Computed values

alpha-quartz SiO2 (P3221), Pt on Si's site, in its lowest form at each charge by DD-r2SCAN (remark: the spin is unsure; not checked against measurements) → defect relaxation volume in charge state +1 at EF = E_VBM -0.9 Å3, V_rel (q = +1, EF = CBM) 19.7 Å3
a-Al2O3, reaction Al-O + CH3OH → Al-OCH3 + H-O of one molecule with one Al-O bond, attack at the Al of one AlO4 unit, on a typical 1.81 Å bond whose leaving O is shared by 4 Al at 105°, 106° and 109° to it by rev-vdW-DF2 on r2SCAN+rVV10 geometries (remark: the same calculation in r2SCAN+rVV10 missed its lab check on reaction energies; a learned potential made the glass; other bonds change too; the search is unsure in glasses with a metal; includes a lasting rearrangement of the glass) → ΔEr with respect to the isolated gas molecule and the empty glass host (exothermic if < 0) 4.18 eV
β-ZrF4 (100) surface, ligand transfer F* + HI → I* + HF, which hands I to a top Zr atom (originally bonded to 6 F), in-plane supercell area: 1.54 nm2 by transition-state theory on ωB97M-V//r2SCAN+rVV10 (remark: r2SCAN+rVV10 missed its lab check on barriers; a lower path may exist; the products lie above the transition state) → log10 of the rate per vacant site in s⁻¹ for barrier crossing from the gas phase, 1 Torr and 150 °C -1.3, log10 of the rate per vacant site in s⁻¹ for barrier crossing from the gas phase, 1 Torr and 250 °C -0.7, log10 of the rate per vacant site in s⁻¹ for barrier crossing from the gas phase, 1 Torr and 350 °C -0.2, base-10 logarithm of the forward rate constant in s⁻¹ at 150 °C, with the adsorbed state as the initial state 2.6, base-10 logarithm of the forward rate constant in s⁻¹ at 250 °C, with the adsorbed state as the initial state 4.5, base-10 logarithm of the forward rate constant in s⁻¹ at 350 °C, with the adsorbed state as the initial state 5.7
pristine Cu(111), reaction [Cl]* + Ru(EtCp)2 → EtCp* + [Cl]Ru(EtCp) (Ru(EtCp)2 = bis(ethylcyclopentadienyl)ruthenium) at a full inhibitor layer of trichloro(propyl)silane (bound by Si(nPr)Cl3 → SiC3H7Cl2* + Cl*; 2.0 per nm²), less one molecule per cell,, 1.48 nm² periodic slab model by rev-vdW-DF2//r2SCAN+rVV10 (remark: not checked against measurements; a lower path may exist; from a constrained structure, not a true saddle; the products lie above the transition state) → transition-state level, with the zero of energy at the separated reactants 1.52 eV
gas-phase reaction Ca(OiPr)2 → Ca(OH)(OiPr) + propene by ωB97M(2)//PBE0-D3(BJ) (remark: not checked against measurements) → ΔH_rxn at 298 K 62.7 kJ/mol
the reaction MoH2Cp2* → MoH2(cyclo[CCHCHCHCH])(Cp)* + H* on Si-terminated Mo5Si3(110) by r2SCAN+rVV10//rev-vdW-DF2 (remark: the same calculation in rev-vdW-DF2 missed its lab check; the saddle has no imaginary mode on a rigid slab) → Ea from the adsorbed reactant 0.82 eV, transition-state energy relative to the gas-phase reactant -0.89 eV
fragmentation of an isolated C2F5 molecule into CF3⁻ and CF2 upon electron attachment, parent molecule: pentafluoroethyl radical by B2GP-PLYP-D3(BJ)//ωB97X-D3(BJ) (remark: not checked against measurements) → 0 K thermochemical threshold energy 0.77 eV
HBr-mediated Ga–N bond scission in the GaN model cluster Ga(OH)2(H2O)-NHGa(OH)2(H2O) in water, with 3 extra waters treated explicitly, 1 mol L⁻¹ preassembled etchant, metal first coordinates the incoming group by PBE0-D3(BJ)/SMD//B3LYP-D4 (remark: this method missed its lab check; the metal has fewer neighbors than in many solids, so may react far more easily than its film; the metal may hold too few waters; ωB97M-V's barriers on metals are below measured ones; forms with a further bridge, which can be much lower, were left out) → ΔG‡(25 °C, largest rise from reactants or any earlier minimum) 63.7 kJ/mol, per-bond log10 TST rate (rate in s⁻¹) for 1 M preassociated etchant at T = 25 °C 1.6
monoclinic HfO2 (P21/c), Be on Hf's site, charge -2, Be relaxed off the site, like an interstitial beside a vacancy, no free-carrier scattering, 1e20 defects/cm³ by r2SCAN + T-matrix and Boltzmann transport (remark: this method missed its lab check on dopants that give free carriers; the defect's scattering is probably a little low; the host's anharmonic force constants fit less well than usual) → average phonon-defect relaxation rate 1/τ at 1.5 THz, force-constant change only 23 ns⁻¹, average phonon-defect relaxation rate 1/τ at 2 THz, force-constant change only 140 ns⁻¹, average phonon-defect relaxation rate 1/τ at 3 THz, force-constant change only 90 ns⁻¹, average phonon-defect relaxation rate 1/τ at 4 THz, force-constant change only 80 ns⁻¹, average phonon-defect relaxation rate 1/τ at 6 THz, force-constant change only 93 ns⁻¹, average phonon-defect relaxation rate 1/τ at 8 THz, force-constant change only 99 ns⁻¹
beta-silicon nitride, C at the N position, at the N site with 3 Si neighbors (average distance 1.73 Å), spin moment 1 μB in the 0 charge state and 0 μB in the -1 charge state, with the -1 charge state in a metastable structure by HISS (remark: such barriers missed their lab check, and real ones can be far lower) → classical barrier to electron trapping by the defect in charge state 0, from configuration-coordinate curves 1.90 eV, Marcus barrier for electron capture in charge state 0 1.94 eV, ΔEb for hole capture, q = -1 (classical, from potential energy curves along the configuration coordinate) 1.48 eV, Marcus hole-capture barrier, q = -1 1.30 eV
the gas-phase dissociative electron attachment e⁻ + BH(NMe2)2 → BH(NMe2)⁻ + NMe2 by CCSD(T)//ωB97X-D3(BJ) (remark: not checked against measurements) → 0 K thermochemical threshold energy 4.86 eV
amorphous InGaZnO4 (cooled at 3 K/ps), Zn atom (bonded to 4 O; 3.95 Å from the defect) at an O vacancy holding one H (charge -1; as H on metal; the missing O was bonded to 2 Ga and 1 Zn; nearest metals Ga at 1.6 Å, Zn at 1.7 Å, Ga at 2.1 Å, Ga at 3.1 Å and Zn at 3.5 Å) by HSE06 on r2SCAN geometries (remark: such values missed their lab check; a learned potential made the glass; it may ionize in a larger cell; metals trap two of the electrons, and in HSE06 such forms are almost never as stable as charge +1) → ⁶⁷Zn quadrupolar coupling constant C_Q 36.9 MHz
crystalline Si(001) with a nitrided SiO2 overlayer, N atom (bonded to 3 Si at 1.71 to 1.83 Å; 3.4 Å from the defect's centre; 0.4 Å into the amorphous SiO2 from the interface) at a Si dangling bond (backed by three Si) (charge -1; 1.0 Å into the Si from the interface) in a stack by HSE06 ΔSCF (remark: atoms' shifts narrowly missed their lab check; one small model of the interface) → N 1s core-level shift (CLS) referenced to the same atom in the defect-free cell -0.57 eV
Ni single atom on pristine 1H-phase WS2 monolayer, free-standing by RPBE on r2SCAN+rVV10 geometries (remark: the same calculation in r2SCAN+rVV10 missed its lab check) → E_sheet + E_free atom − E_sheet+atom at the most stable site 2.37 eV, transition-state energy relative to the isolated atom, for passage through the sheet 1.84 eV
Si2N2O (disilicon dinitride oxide) (Cmc21, #36), Sn at the Si position, charge -1, spin 1/2, about C1 symmetry, nucleus: N with 2 Si at 1.68 to 1.69 Å and 1 Sn at 2.11 Å, 2.11 Å from the atom with the most spin by DD-PBE0 on HSE06 geometries (remark: this charge is never the stable one) → ¹⁴N isotropic hyperfine coupling constant 6.68 MHz, dipolar hyperfine coupling T of ¹⁴N (A∥ = A_iso + 2T) 0.65 MHz, quadrupolar coupling constant CQ for nitrogen-14 -2.22 MHz, spin-up minus spin-down electron count in the atom's Voronoi cell 0.012 electrons
amorphous Ga2O3, Ga atom (bonded to 4 O; 3.50 Å from the defect) at interstitial H (charge -1; as H on metal; nearest metals Ga at 1.5 Å, Ga at 2.9 Å, Ga at 2.9 Å, Ga at 3.0 Å and Ga at 3.3 Å) by HSE06 on r2SCAN geometries (remark: such values missed their lab check; a learned potential made the glass; usually not the lowest form at this charge; the sign means little, as η is near 1) → ⁷¹Ga quadrupole coupling constant (C_Q) 13.6 MHz
second transition state in the aqueous cleavage of the Si-H bond of Si(GeH3)2(OH)-H (a cluster model of SiGe) by HF, 3 further explicit waters, etchant at 1 mol/L, associative path; at this point: Si-H breaks and H transfer by B3LYP-D4/C-PCM → Si-H bond distance (bond to the leaving group) 1.762 Å, imaginary-mode frequency νi (magnitude) 986 cm^-1
Pb-doped monoclinic HfO2 (P21/c) with Pb on 6.25% of cation sites and charge-compensating vacancies on 3.12% of O sites, no applied stress, one SQS realization with cell contents Hf30Pb2O62 by HSE (remark: not checked against measurements) → mean electronic dielectric constant 4.40
organosilicate glass (SiCOH) with two methyl groups to three Si (modelled as Si27C18O45H54), reaction Si-O + H2O → Si-OH + H-O of one molecule with one Si-O bond, at one 1.64 Å bond picked for a low product, with the attacked Si bonded to 3 O and 1 C, and the leaving O to 2 Si at an angle of 140° to the bond by r2SCAN+rVV10 (remark: this method missed its lab check on reaction energies; the glass is a bond-switching model) → ΔEr with respect to the isolated gas molecule and the empty glass host (exothermic if < 0) -0.49 eV
pristine W(110), H2O adsorbed on a full inhibitor layer of hexafluoroacetylacetone (enol) (bound by Hhfac → C5HO2F6* + ½ H2; 2.0 per nm²), 1.48 nm² periodic slab model by transition-state theory on r2SCAN+rVV10 (remark: this method missed its lab check on layers' densities and losses) → Arrhenius activation energy for molecular desorption (250 °C) 1.02 eV, log10 of the prefactor of molecular desorption in s⁻¹ at 250 °C 16.2, log10[k_des,mol (s⁻¹)] at 150 °C 4.0, log10[k_des,mol (s⁻¹)] at 250 °C 6.4, log10[k_des,mol (s⁻¹)] at 350 °C 7.9, log10[k_des,mol (s⁻¹)] at 450 °C 9.0
an interstitial N2 molecule in amorphous In-Ga-Zn oxide (In:Ga:Zn = 5:1:6), at a site beside a void where it rests at charge 0 as an N2 molecule, with N bonded to Zn at 2.13 Å, and N bonded to In at 2.56 Å, Fermi level at the conduction band minimum, against N2 gas by HISS (remark: a learned potential made the glass; not checked against measurements; without dispersion; one site in one model) → defect formation energy, q = 0 1.29 eV
gas-phase reaction InH2(OSiMe3) → InH + SiMe3(OH) by transition-state theory on r2SCAN-D4//PBE0-D3(BJ) (remark: not checked against measurements) → log10 of the high-pressure-limit rate constant in s⁻¹ at 200 °C -5.0, log10 of the high-pressure-limit rate constant in s⁻¹ at 300 °C -1.8, log10 of the high-pressure-limit rate constant in s⁻¹ at 400 °C 0.6
gas-phase reaction Te(NHtBu)2 → Te(NHtBu) + NHtBu by r2SCAN-D4//PBE0-D3(BJ) (remark: not checked against measurements) → reaction enthalpy for bond cleavage at 298 K 184.2 kJ/mol
amorphous oxide with a metal composition of In:Ga:Zn = 1:3:6, Zn atom (bonded to 5 O; 3.81 Å from the defect) at an O vacancy holding one H (charge -1; as H on metal; the missing O was bonded to 2 Ga and 1 Zn; nearest metals Ga at 1.8 Å, Zn at 2.0 Å, Ga at 2.4 Å, Zn at 2.5 Å and Zn at 3.1 Å) by r²SCAN (remark: not checked against measurements; a learned potential made the glass; it may ionize in a larger cell; metals trap two of the electrons, and in HSE06 such forms are almost never as stable as charge +1; without the cell's charged background, about 0.2 eV higher per unit of positive charge; with the core hole its sign may differ) → Zn 1s binding energy shift without final-state effects, relative to the Zn average in the defect-free film -0.07 eV, initial-state chemical shift of the Zn 1s XPS binding energy from the same atom's defect-free value -0.03 eV